Relaxed structures from a DFT study of In on B's site at the B core of the 30° Shockley partial in BP (F-43m)

They can include metastable forms and reference structures, such as a clean host or a free molecule. Learned potentials proposed many of the starting structures, and made any amorphous part.

The defect in the dipole's cell (B287InP288), relaxed in r2SCAN:
576
Lattice="17.1489 -15.7539 0.7958 16.2748 15.7539 -0.6512 0 0 12.8304" pbc="T T T"
P 10.007 7.53 -0.247
B 22.993 8.193 -0.194
B 13.818 2.939 -0.05
P 13.772 4.901 -0.103
P 19.335 4.909 -0.083
B 15.626 5.557 -0.082
B 21.171 5.573 -0.125
P 15.611 7.52 -0.093
P 21.156 7.526 -0.134
B 11.891 8.152 -0.137
B 17.464 8.174 -0.089
P 11.911 10.112 -0.113
P 17.472 10.137 -0.066
B 13.783 10.798 -0.067
B 19.322 10.79 -0.085
P 17.542 2.287 -0.015
B 19.376 2.949 -0.04
P 13.877 12.773 0.023
P 19.349 12.753 -0.032
B 15.729 13.43 0.035
P 10.333 -0.367 0.144
P 15.787 -0.334 0.083
B 12.125 0.313 0.073
B 17.616 0.324 0.064
B 10.365 -2.342 0.241
B 21.426 -2.281 0.222
P 23.412 -5.55 0.355
B 8.577 -5.024 0.379
B 25.287 -4.868 0.444
P 8.58 -3.113 0.374
P 25.297 -2.866 0.393
P 6.72 -5.627 0.469
B 4.91 -2.348 0.574
P 4.96 -0.353 0.706
B 27.235 -2.251 0.806
B 3.18 0.333 0.79
P 32.98 -0.333 0.937
B 31.168 0.346 0.984
P 3.365 2.311 0.959
B 5.264 2.952 1.032
P 27.385 -0.268 1.109
P 5.304 4.922 1.1
B 27.6 3.056 1.251
P 27.616 4.988 1.27
B 7.186 5.55 1.254
B 9.07 8.207 1.32
P 9.143 2.238 1.429
P 25.772 2.404 1.413
P 10.963 4.895 1.422
B 23.931 5.617 1.379
P 23.921 7.554 1.384
B 11.001 2.925 1.488
B 22.139 2.968 1.505
P 16.561 4.902 1.531
P 22.104 4.928 1.467
B 12.83 5.544 1.487
B 18.406 5.559 1.521
P 12.823 7.508 1.473
P 18.389 7.518 1.51
B 14.683 8.172 1.509
B 20.233 8.173 1.482
P 14.7 10.141 1.535
P 20.235 10.127 1.499
P 7.675 -0.541 1.598
B 20.398 0.334 1.641
P 14.762 2.282 1.578
P 20.314 2.298 1.565
B 16.605 2.941 1.576
B 16.561 10.797 1.551
P 16.619 12.764 1.617
B 18.467 13.424 1.604
P 13.023 -0.343 1.71
P 18.568 -0.329 1.671
P 24.078 -0.273 1.663
B 9.384 0.291 1.715
B 14.852 0.321 1.678
P 14.976 -13.421 1.763
B 16.831 -12.765 1.752
P 16.87 -10.801 1.808
B 18.729 -10.151 1.824
P 18.743 -8.185 1.847
B 15.033 -7.525 1.844
P 15.015 -5.567 1.832
B 16.858 -4.912 1.821
P 11.285 -2.978 1.847
P 16.809 -2.95 1.776
B 13.107 -2.305 1.786
B 18.646 -2.293 1.774
B 13.187 -10.128 1.859
P 13.189 -8.177 1.875
B 20.605 -7.535 1.886
P 20.595 -5.564 1.867
B 11.317 -4.935 1.887
B 22.456 -4.902 1.924
P 22.419 -2.928 1.855
B 24.279 -2.233 1.906
P 24.351 -8.212 2.026
B 9.495 -7.557 1.971
P 9.488 -5.617 1.976
B 7.651 -2.436 1.965
B 25.767 0.541 1.991
P 26.234 -5.554 2.092
B 5.801 -4.981 2.096
P 5.816 -3.037 2.128
B 28.12 -4.931 2.257
B 6.03 0.296 2.279
P 28.159 -2.948 2.365
B 30.072 -2.309 2.408
P 2.275 -0.341 2.379
B 0.46 0.335 2.426
P 30.253 -0.327 2.57
P 6.214 2.259 2.627
B 28.473 0.348 2.655
P 28.516 2.345 2.788
B 8.131 2.866 2.94
P 8.132 4.868 2.901
B 26.695 5.63 2.891
B 24.839 3.119 2.981
P 24.838 5.02 2.976
B 10.005 5.543 2.99
P 10.006 7.532 2.958
B 23 8.185 3.014
P 11.96 2.272 3.139
P 23.056 2.335 3.112
P 13.773 4.89 3.105
P 19.339 4.908 3.124
B 15.625 5.553 3.126
B 21.177 5.57 3.082
P 15.614 7.517 3.114
P 21.158 7.525 3.073
B 11.881 8.176 3.053
B 17.467 8.173 3.118
P 17.479 10.136 3.14
P 11.896 10.156 3.074
B 13.772 10.804 3.137
B 19.331 10.792 3.121
B 23.09 0.354 3.214
P 17.547 2.288 3.191
B 13.814 2.93 3.16
B 19.381 2.948 3.166
P 13.823 12.776 3.208
P 19.376 12.757 3.172
B 15.698 13.431 3.229
P 17.732 -13.434 3.343
P 15.802 -0.333 3.287
P 21.3 -0.316 3.277
B 12.065 0.312 3.302
B 17.633 0.326 3.267
B 14.078 -12.753 3.392
B 19.603 -12.774 3.366
P 14.102 -10.793 3.442
P 19.65 -10.809 3.429
B 15.951 -10.143 3.422
P 15.958 -8.181 3.443
B 17.81 -7.53 3.446
P 17.795 -5.567 3.432
B 14.084 -4.916 3.436
P 14.041 -2.957 3.392
P 19.601 -2.949 3.396
B 15.871 -2.296 3.365
B 21.449 -2.28 3.414
P 10.231 -0.374 3.374
B 21.524 -10.166 3.487
P 21.542 -8.19 3.506
B 12.263 -7.53 3.49
P 12.249 -5.579 3.479
B 19.647 -4.913 3.451
B 10.35 -2.329 3.454
P 10.423 -8.191 3.552
B 23.414 -7.54 3.595
P 23.416 -5.55 3.56
B 8.552 -4.958 3.593
B 25.291 -4.873 3.645
P 8.54 -2.998 3.59
P 25.303 -2.875 3.597
P 6.717 -5.621 3.679
B 4.95 -2.35 3.779
B 27.237 -2.266 3.924
P 5.083 -0.372 3.887
B 25.8 0.533 3.879
B 3.254 0.324 3.968
P 27.48 -0.295 4.201
P 32.95 -0.334 4.162
B 31.13 0.34 4.213
P 3.379 2.304 4.158
B 5.272 2.943 4.228
P 5.308 4.917 4.302
B 27.614 3.037 4.415
P 25.793 2.393 4.48
P 27.622 4.976 4.461
B 7.188 5.547 4.458
B 9.067 8.206 4.526
P 9.117 2.228 4.645
P 10.957 4.889 4.629
B 23.931 5.613 4.609
P 23.922 7.553 4.606
B 10.989 2.916 4.697
B 22.135 2.97 4.721
P 16.562 4.903 4.738
P 22.102 4.928 4.682
B 12.827 5.539 4.683
B 18.406 5.559 4.727
P 12.822 7.503 4.661
P 18.388 7.517 4.718
B 14.683 8.17 4.71
B 20.231 8.172 4.689
P 14.701 10.139 4.733
P 20.232 10.125 4.709
P 24.177 -0.269 4.761
P 14.765 2.282 4.784
P 20.31 2.298 4.779
B 16.606 2.941 4.783
B 16.563 10.796 4.75
P 16.621 12.763 4.802
B 18.472 13.423 4.794
P 13.04 -0.342 4.899
P 18.558 -0.33 4.893
B 14.863 0.321 4.874
B 20.382 0.334 4.868
P 14.965 -13.428 4.974
B 16.823 -12.767 4.963
P 16.865 -10.803 5.017
B 18.726 -10.151 5.033
P 15.014 -5.568 5.04
B 16.856 -4.914 5.027
P 11.289 -2.978 5.048
P 16.806 -2.951 4.978
B 13.11 -2.305 4.989
B 18.642 -2.294 4.972
B 9.274 0.279 4.984
B 13.187 -10.132 5.062
P 13.188 -8.179 5.08
P 18.741 -8.185 5.054
B 15.032 -7.527 5.051
B 20.604 -7.534 5.093
P 20.595 -5.562 5.073
B 11.318 -4.936 5.088
B 22.459 -4.899 5.126
P 22.426 -2.922 5.055
B 24.296 -2.228 5.097
P 24.351 -8.215 5.232
B 9.494 -7.556 5.167
P 9.489 -5.618 5.164
P 26.228 -5.555 5.296
B 5.795 -4.984 5.309
B 7.626 -2.429 5.264
P 5.803 -3.044 5.356
B 28.112 -4.927 5.459
P 28.142 -2.938 5.506
B 30.051 -2.306 5.612
P 2.302 -0.343 5.56
B 0.485 0.334 5.612
B 5.915 0.313 5.553
P 7.614 -0.537 5.667
P 30.162 -0.32 5.802
P 6.189 2.271 5.849
B 28.315 0.366 5.888
P 28.469 2.346 5.995
P 8.126 4.868 6.111
B 26.7 5.619 6.089
B 8.12 2.873 6.151
B 24.9 2.965 6.18
P 24.87 4.94 6.177
B 10.002 5.54 6.197
P 10.005 7.525 6.16
B 11.889 8.149 6.239
B 22.992 8.195 6.219
P 11.911 10.105 6.25
P 11.969 2.275 6.343
P 23.078 2.317 6.313
P 13.772 4.901 6.312
P 19.334 4.909 6.332
B 15.625 5.557 6.333
B 21.171 5.573 6.289
P 15.611 7.521 6.321
P 21.155 7.526 6.281
B 17.464 8.174 6.326
P 17.472 10.137 6.348
B 13.78 10.796 6.334
B 19.321 10.79 6.33
B 23.218 0.361 6.396
P 17.542 2.288 6.4
B 13.817 2.939 6.366
B 19.375 2.949 6.374
P 13.867 12.773 6.385
P 19.349 12.753 6.382
B 15.725 13.428 6.413
P 17.739 -13.435 6.544
P 15.787 -0.334 6.498
P 21.364 -0.318 6.463
B 12.125 0.313 6.488
B 17.616 0.324 6.478
B 14.054 -12.762 6.6
B 19.609 -12.778 6.567
P 14.093 -10.799 6.649
P 19.652 -10.812 6.632
B 15.945 -10.148 6.63
P 15.955 -8.185 6.65
P 17.792 -5.569 6.638
B 14.082 -4.917 6.644
P 14.039 -2.956 6.6
P 19.584 -2.948 6.589
B 15.871 -2.297 6.573
B 21.419 -2.285 6.597
P 10.333 -0.367 6.56
B 21.525 -10.172 6.692
P 21.54 -8.195 6.711
B 12.26 -7.532 6.696
B 17.807 -7.533 6.653
P 12.245 -5.579 6.687
B 19.642 -4.915 6.654
B 10.366 -2.342 6.658
P 10.418 -8.19 6.755
B 23.41 -7.545 6.801
P 23.407 -5.555 6.766
B 8.577 -5.023 6.795
B 25.279 -4.874 6.849
P 8.58 -3.113 6.791
P 25.275 -2.869 6.801
P 6.719 -5.625 6.884
B 4.91 -2.347 6.99
B 27.219 -2.259 7.083
P 4.96 -0.353 7.121
B 3.179 0.332 7.204
P 32.974 -0.336 7.342
B 31.159 0.34 7.391
P 3.363 2.309 7.374
B 5.263 2.949 7.446
P 27.377 -0.281 7.528
P 5.301 4.918 7.515
B 27.595 3.046 7.64
P 27.614 4.982 7.671
B 7.184 5.545 7.667
B 9.065 8.2 7.73
P 9.143 2.239 7.844
P 25.766 2.399 7.832
P 10.962 4.898 7.837
B 23.929 5.621 7.785
P 23.92 7.557 7.793
B 11.001 2.927 7.903
B 22.137 2.971 7.917
P 16.56 4.904 7.946
P 22.103 4.93 7.88
B 12.827 5.554 7.897
B 18.405 5.56 7.936
P 12.817 7.522 7.877
P 18.387 7.519 7.926
B 14.68 8.177 7.921
B 20.232 8.174 7.897
P 14.696 10.145 7.944
P 20.233 10.128 7.915
P 7.674 -0.541 8.014
P 14.762 2.284 7.995
P 20.313 2.298 7.977
B 16.604 2.942 7.992
B 16.557 10.799 7.962
P 16.602 12.765 8.02
B 18.456 13.424 8.013
P 13.023 -0.343 8.126
P 18.568 -0.329 8.084
P 24.06 -0.275 8.079
B 9.384 0.292 8.13
B 14.853 0.322 8.094
B 20.399 0.335 8.054
P 14.974 -13.426 8.171
B 16.828 -12.768 8.163
P 16.866 -10.805 8.222
B 18.725 -10.156 8.238
P 15.015 -5.568 8.246
B 16.859 -4.913 8.234
P 16.812 -2.951 8.187
P 22.346 -2.938 8.228
B 13.109 -2.305 8.202
B 18.651 -2.293 8.18
B 13.185 -10.132 8.27
P 13.188 -8.179 8.287
P 18.737 -8.19 8.26
B 15.032 -7.526 8.258
B 20.596 -7.544 8.299
P 20.581 -5.574 8.278
B 11.317 -4.935 8.301
B 22.434 -4.916 8.329
P 11.286 -2.977 8.263
B 24.159 -2.25 8.254
P 24.344 -8.221 8.44
B 9.495 -7.557 8.384
P 9.489 -5.617 8.39
B 7.65 -2.436 8.381
B 25.759 0.534 8.424
P 26.222 -5.565 8.493
B 5.8 -4.98 8.511
P 28.302 -3.076 8.483
P 5.813 -3.037 8.544
B 28.142 -5 8.618
B 6.029 0.295 8.695
B 30.117 -2.32 8.777
P 2.271 -0.343 8.791
B 0.454 0.331 8.837
P 30.251 -0.326 8.98
P 6.214 2.259 9.043
B 28.494 0.408 9.054
P 28.532 2.387 9.179
P 8.131 4.868 9.317
B 26.696 5.629 9.299
B 8.13 2.866 9.355
B 24.828 3.143 9.385
P 24.834 5.036 9.382
B 10.005 5.546 9.405
P 10.005 7.536 9.372
B 23 8.185 9.427
P 23.052 2.343 9.526
P 13.769 4.901 9.52
P 19.339 4.908 9.539
B 15.624 5.557 9.541
B 21.177 5.571 9.497
P 15.61 7.521 9.529
P 21.158 7.526 9.488
B 11.88 8.182 9.469
B 17.464 8.176 9.533
P 11.901 10.159 9.489
B 19.326 10.793 9.536
B 23.085 0.362 9.632
P 11.96 2.274 9.555
P 17.548 2.288 9.606
B 13.812 2.937 9.575
B 19.382 2.947 9.581
P 17.474 10.14 9.555
B 13.774 10.805 9.552
P 13.82 12.775 9.622
P 19.364 12.758 9.587
B 15.691 13.431 9.643
P 15.803 -0.333 9.702
P 21.296 -0.313 9.693
B 12.066 0.313 9.718
B 17.635 0.325 9.682
P 17.726 -13.438 9.757
B 19.597 -12.78 9.78
B 14.089 -12.735 9.801
P 19.644 -10.817 9.843
B 15.954 -10.137 9.836
P 17.794 -5.567 9.848
P 14.045 -2.957 9.807
P 19.592 -2.948 9.811
B 15.877 -2.296 9.781
B 21.431 -2.279 9.826
P 10.232 -0.373 9.79
P 14.108 -10.782 9.855
B 21.513 -10.179 9.902
P 15.96 -8.178 9.858
P 21.525 -8.211 9.92
B 12.264 -7.529 9.903
B 17.81 -7.529 9.861
P 12.251 -5.578 9.894
B 14.086 -4.916 9.851
B 19.644 -4.914 9.866
P 24.93 -2.994 9.915
B 10.351 -2.329 9.869
P 10.425 -8.191 9.964
B 23.386 -7.575 10.01
P 23.373 -5.607 9.973
B 8.553 -4.959 10.007
B 25.219 -4.939 10.04
P 8.54 -2.999 10.005
P 6.717 -5.622 10.093
B 4.942 -2.35 10.194
In 27.126 -2.261 10.346
P 5.08 -0.372 10.303
B 25.787 0.601 10.31
B 3.251 0.322 10.383
P 32.95 -0.334 10.577
B 31.133 0.34 10.628
P 3.376 2.303 10.573
B 5.27 2.941 10.644
P 27.54 0.017 10.691
P 5.306 4.915 10.718
B 27.617 3.055 10.834
P 25.769 2.451 10.896
P 27.624 4.988 10.876
B 7.188 5.545 10.875
B 9.067 8.21 10.942
P 10.956 4.893 11.046
B 23.93 5.617 11.024
P 23.921 7.555 11.021
P 9.117 2.23 11.061
B 10.989 2.918 11.112
B 22.134 2.971 11.138
P 22.102 4.93 11.098
B 12.824 5.55 11.104
B 18.406 5.559 11.142
P 12.817 7.519 11.089
P 18.387 7.518 11.132
B 14.681 8.175 11.129
B 20.231 8.172 11.104
P 20.23 10.125 11.124
P 24.172 -0.262 11.178
P 14.765 2.284 11.199
P 20.31 2.298 11.195
B 16.606 2.942 11.198
P 16.561 4.904 11.153
P 14.698 10.143 11.154
B 16.559 10.798 11.169
P 16.606 12.765 11.228
B 18.462 13.424 11.215
P 13.04 -0.342 11.314
P 18.559 -0.329 11.31
B 14.863 0.322 11.288
B 20.382 0.333 11.286
P 14.962 -13.422 11.389
B 16.821 -12.767 11.378
P 16.865 -10.802 11.432
B 18.725 -10.153 11.448
B 16.859 -4.912 11.444
P 16.811 -2.95 11.398
B 13.112 -2.305 11.404
B 18.649 -2.293 11.397
B 9.274 0.28 11.399
B 13.192 -10.124 11.477
P 13.191 -8.174 11.496
P 18.739 -8.186 11.471
B 15.034 -7.523 11.467
B 20.6 -7.538 11.51
P 15.016 -5.566 11.456
P 20.589 -5.565 11.492
B 11.319 -4.936 11.503
B 22.45 -4.904 11.547
P 11.29 -2.978 11.463
P 22.377 -2.919 11.499
B 24.215 -2.231 11.518
P 24.347 -8.218 11.648
B 9.496 -7.558 11.582
P 9.49 -5.619 11.579
P 26.224 -5.548 11.716
B 5.795 -4.985 11.724
B 7.624 -2.429 11.678
P 5.8 -3.044 11.77
B 28.142 -4.971 11.921
P 2.301 -0.343 11.977
B 0.485 0.333 12.029
B 5.914 0.313 11.968
B 30.123 -2.303 12.082
P 7.614 -0.537 12.08
P 28.322 -3.036 12.219
P 30.179 -0.306 12.232
P 6.189 2.271 12.265
B 28.365 0.461 12.363
P 28.49 2.408 12.442
P 8.127 4.87 12.528
B 26.702 5.619 12.51
B 8.12 2.874 12.568
B 24.893 2.984 12.601
P 24.867 4.95 12.598
B 10.002 5.543 12.614
P 23.078 2.317 12.731
B 23.219 0.358 12.814
P 11.969 2.275 12.757
P 21.365 -0.317 12.885
P 17.738 -13.435 12.961
B 19.608 -12.777 12.983
B 14.069 -12.735 13.023
P 19.652 -10.811 13.049
B 15.952 -10.138 13.047
P 14.039 -2.956 13.016
P 19.59 -2.945 13.028
B 15.872 -2.297 12.99
P 14.103 -10.782 13.066
B 21.525 -10.17 13.108
P 15.96 -8.178 13.067
P 21.542 -8.193 13.128
B 12.261 -7.531 13.112
B 17.81 -7.528 13.07
P 12.245 -5.578 13.103
P 17.795 -5.565 13.057
B 14.082 -4.916 13.059
B 19.646 -4.911 13.077
P 10.419 -8.189 13.173
B 23.413 -7.541 13.218
